{"compound": "ruthenium(III) iodide", "system": "Co dopant on a Ru site (CoRu) in a sheet, 1 in 8", "method": "GGA-PBEsol", "work function [eV]": 5.17}
{"compound": "Sb6S2Se3Te4", "space_group": "P1", "system": "neutral Sb antisite on the S site (SbS) (site 1 of 2), 30-atom cell", "method": "rev-vdW-DF2", "mean outward relaxation of the nearest neighbours around the defect [Å]": 0.068, "largest displacement magnitude among host-lattice atoms [Å]": 0.260}
{"compound": "Ga4In2P5As", "space_group": "P3m1", "system": "Pb dopant on a Ga site (PbGa) (site 2 of 4), 25% Pb", "method": "DFT-LDA", "remark": "doubtful", "net magnetic moment of the simulation cell (spin only) [μ_B]": 0.413, "largest single-site spin moment (m_max) [μ_B]": 0.153}
{"compound": "chromia", "system": "(010) thin film, about 8 Å thick, with Mn for the outermost Cr", "method": "GGA-PBEsol", "average nearest-neighbor distance [Å]": 1.944, "vertical height h between the lowest and highest atoms [Å]": 6.424, "nearest-neighbor distance between a substituted site and the rest of the film [Å]": 1.888}
{"compound": "Ni3CoNb2", "space_group": "P6_3/mmc", "system": "Ru dopant on a Co site (RuCo), 1 in 6", "method": "r²SCAN", "a [Å]": 4.759, "lattice parameter c [Å]": 7.882, "average distance from the dopant site to its 6 nearest neighbors [Å]": 2.468, "atomic volume change ΔΩ/Ω0 [%]": 0.874}
{"compound": "SnAg2MgTe4", "space_group": "I-4", "system": "Cd dopant on an Ag site (CdAg) (site 2 of 2), 1 in 8", "method": "HSE", "remark": "doubtful", "theoretical widest DOS gap near the Fermi level EF [eV]": 0.866}
{"compound": "Pt3TeS2Se3", "space_group": "Cm", "system": "isolated sheet, 1 layer", "method": "DFT-LDA", "remark": "doubtful", "E_vac − E_CBM [eV]": 4.32}
{"compound": "Sn2Cu2Pr", "space_group": "P4/nmm", "method": "HSE", "average DOS within approximately ±0.2 eV of the Fermi level [states/eV per atom]": 0.259, "spin polarization near EF [%]": 0.84, "largest single-site spin moment (m_max) [μ_B]": 2.033}
{"compound": "Ni5PdSe8", "space_group": "I-4m2", "system": "neutral native Se interstitial (Se_i), 28-atom cell", "method": "optPBE-vdW", "average DOS within approximately ±0.4 eV of the Fermi level [states/eV per atom]": 0.586}
{"compound": "Al3GaAs3Sb", "space_group": "P3m1", "system": "neutral Al antisite on the Sb site (AlSb), 32-atom cell", "method": "HSE", "theoretical HOMO-LUMO energy gap ΔEHL [eV]": 0.000}
{"compound": "TiRhCo4", "space_group": "F-43m", "system": "Mg substituting for Ti, 1 in 4", "method": "BLYP", "remark": "doubtful", "average DOS within approximately ±0.4 eV of the Fermi level [states/eV per atom]": 1.289, "spin polarization near EF [%]": -60.16, "net magnetic moment of the simulation cell (spin only) [μ_B]": 25.51, "largest single-site spin moment (m_max) [μ_B]": 1.567}
{"compound": "Fe2CoAl", "space_group": "F-43m", "system": "(110) surface, 6.0 Å film", "method": "HISS", "remark": "doubtful: the cells may be in different spin or electronic states, so their differences needn't come from the stated change", "total magnetic moment per atom [μB/atom]": 1.82}
{"compound": "TiNi2", "space_group": "P63/mmc", "method": "HSE03", "theoretical band-gap energy [eV]": 0.00}
{"compound": "ScLaH2I4", "space_group": "C2/m", "method": "PET-MAD-S 1.6+D3(BJ) (machine-learned potential)", "volume [Å3/atom]": 26.7}
{"compound": "tin(II) monofluorophosphate", "space_group": "P2_1/c", "system": "isolated sheet, 1 layer", "method": "DFT-LDA", "E_vac − E_CBM [eV]": 3.18}
{"compound": "InNiY", "space_group": "P31m", "system": "Ti dopant on an Y site (TiY), 1 in 9", "method": "GGA-PBEsol", "substitution energy E_sub [eV]": 0.99}
{"compound": "ZnCd7S2Se6", "space_group": "Pm", "system": "Cl dopant on a S site (ClS) (next to 3 Cd and 1 Zn), 1 in 4", "method": "r²SCAN+D3(BJ)-ATM", "theoretical widest DOS gap near the Fermi level EF [eV]": 1.058, "theoretical HOMO-LUMO energy gap ΔEHL [eV]": 0.000}
{"compound": "MgAgCl3", "space_group": "P-31m", "system": "Al substituting for Mg, 1 in 6", "method": "GGA-PBEsol", "substitution energy E_sub [eV]": 2.75}
{"compound": "ordered Mo2.5W0.5Al4", "space_group": "Amm2", "method": "MS-PBEl", "remark": "doubtful: it includes the strain energy of another functional's geometry", "mixing energy relative to W3Al4 and Mo3Al4 in the I4/mmm structure [meV/atom]": -3.771}
{"compound": "Pt8Ag", "space_group": "I4/mmm", "method": "r²SCAN", "a [Å]": 10.17, "lattice parameter c [Å]": 2.722, "density [g/cm3]": 19.67, "average nearest-neighbor distance [Å]": 2.722, "smallest interatomic separation [Å]": 2.722}
{"compound": "indium monotelluride", "space_group": "C2/m", "system": "neutral vacancy on the Te sublattice (VTe) (site 2 of 3), 36-atom cell, In-rich", "method": "r²SCAN+D3(BJ)", "E_form [eV]": 1.36}
{"compound": "carbon dioxide", "space_group": "C2", "method": "r²SCAN", "remark": "doubtful", "mh* (harmonic average over directions) [m₀]": 3.344}
{"compound": "GaIn5Se3S3", "space_group": "Cm", "method": "r²SCAN+D3(BJ)", "volume [Å3/atom]": 27.2}
{"compound": "WMoHf2O10", "space_group": "Pm", "method": "PET-MAD-S 1.6 (machine-learned potential)", "highest phonon frequency at q = 0 for the cell used in the calculation [cm⁻¹]": 1006, "mixing energy relative to HfWO5 and HfMoO5 in the Pm structure [meV/atom]": 2.156}